Formula, Space group, Case, Theory, Remark, Result
clean (110) surface of tungsten, -, "reaction Mo(PhEt)2 → C16H19Mo* + H* (by C-H scission; Mo(PhEt)2 = bis(ethylbenzene)molybdenum) at a full inhibitor layer of aniline (bound by aniline → C6H6N* + ½ H2; 2.0 per nm²), less one molecule per cell,, in-plane cell area 1.48 nm²", optB88-vdW//r²SCAN+rVV10, not checked against measurements; a structure isn't fully relaxed, "transition-state energy (relative to the separated reactants) -2.61 eV; shift of the transition-state energy by the inhibitor (inhibited less uninhibited surface, each at its best site) 0.28 eV; reaction energy (from the separated reactants to the adsorbed products) -3.05 eV"
isolated Mo adatom on Mo(110) with 0.25 ML of Pt substituted into the surface layer, -, -, transition-state theory on PBEsol with r²SCAN+rVV10's prefactor, "not checked against measurements; the added element's arrangement is assumed; the prefactor is assumed, and may be tenfold off", rate per path of exchange with a surface atom (25 °C) 4.4e-07 s⁻¹; rate per path of exchange with a surface atom (100 °C) 0.0026 s⁻¹; rate per path of exchange with a surface atom (250 °C) 51 s⁻¹; rate per path of exchange with a surface atom (400 °C) 12000 s⁻¹
Σ51 (1 1 10)[1-10] symmetric tilt grain boundary in bcc Ta, -, -, r²SCAN, not checked against measurements, "work of separation to the crystal's plain, relaxed faces 4.54 J/m²; work of cleaving the perfect crystal on the boundary's planes 5.64 J/m²"
monoclinic ZrO2, P21/c, "Cr migration by the interstitial mechanism, path: the lowest for long-range travel along one line, charge +3", GGA-PBEsol, a rival form or path lies close; the supercell may bias an open shell's anisotropy; not checked against measurements, lowest principal value of the saddle's elastic dipole less the ground state's orientation average (positive if it expands the crystal) -2.5 eV; middle principal value of the saddle's elastic dipole less the ground state's orientation average (positive if it expands the crystal) 10.3 eV; highest principal value of the saddle's elastic dipole less the ground state's orientation average (positive if it expands the crystal) 16.0 eV
Fe, Im-3m, "⟨100⟩ edge dislocation, Burgers vector ⟨100⟩, line along ⟨011⟩, glide plane (011), dipole array with cores 19 Å apart", RPBE, not checked against measurements, lowest change in an atom's Voronoi volume from the bulk (at the core) -8.8 %; highest change in an atom's Voronoi volume from the bulk (at the core) 28.9 %
gaseous CH3CH2CH2CH2CH2CH2NH, -, -, ωB97M-V//ωB97X-D3(BJ), not checked against measurements, adiabatic electron affinity 0.68 eV
CH3CN(ads) on TiN(100) with N/Ti termination, -, -, optB88-vdW//rev-vdW-DF2, the same calculation in rev-vdW-DF2 missed its lab check, "adsorption energy (negative if bound) -0.73 eV; formation energy (against CH4(g), NH3(g) and H2(g)) 2.57 eV"
"(2×2)-O/Ru(0001) (0.25 ML, hcp hollow)", -, "surface Ru atom (bonded to O and 9 Ru, and to Hf of the adsorbate; 1.2 Å below the adsorbate-free surface's top heavy atom; one of 2 alike) beside the adsorbed product of the step Hf(NMe2)4 → Hf(NMe2)3* + NMe2*, coverage 0.99 × 10¹⁴ cm⁻²", r²SCAN ΔSCF on r²SCAN+rVV10 geometries, "its lab check passed, but had no case like this; the product may have lower forms", "core-level Ru 3d5/2 binding energy (from the Fermi level, calibrated to one measured line) 279.90 eV; core-level Ru 3d5/2 binding-energy shift (relative to the substrate's own line) -0.09 eV; initial-state part of the Ru 3d5/2 shift (relative to the substrate's own line) -0.09 eV; final-state (screening) part of the Ru 3d5/2 shift (relative to the substrate's own line) 0.00 eV"
a free-standing (100) film of 6 cation layers cut from polar orthorhombic (Pca21) Hf0.5Zr0.5O2, -, "polar axis c, Hf and Zr in alternate planes, with 1 NH3 taken up on each face per 26 Å² cell", r²SCAN+rVV10, not checked against measurements, "surface energy (mean of both faces, relative to the crystal and free NH3 at 0 K) 1.0 J/m2; energy relative to the bulk monoclinic (P21/c) phase and free NH3 at 0 K 309.8 meV per cation; energy of the crystal that it was cut from relative to the bulk monoclinic (P21/c) phase 38.7 meV per cation; energy change from the bare film (per NH3 taken up, negative if favorable) -1.356 eV"
isolated Cu adatom on Cu(111) with 0.25 ML of Bi substituted into the surface layer, -, -, GGA-PBEsol, not checked against measurements; the added element's arrangement is assumed, hopping diffusion barrier in the easiest direction 0.440 eV; barrier for exchange with a surface atom 0.769 eV
adsorbate-free (111) surface of CoSi2 with Si/Co/Si as its top three atomic layers, -, "intact adsorbed Pt(MeCp)Me3, coverage 0.91 × 10¹⁴ cm⁻²", r²SCAN on r²SCAN+rVV10 geometries, -, work function with the adsorbate 3.87 eV
one I-for-Si substitution 0.4 Å deep in ZrSi2(021) with Si termination, -, "axes c < a < b, I relaxes off the site", r²SCAN+rVV10 on rescaled rev-vdW-DF2 geometries, the same calculation in rev-vdW-DF2 missed its lab check on pure metals, "substitution energy (I taken from gaseous HI minus ½ H2, Si returned to solid Si) -1.74 eV; segregation energy (from the like site 5.3 Å deep, negative if this site is favored) -3.86 eV"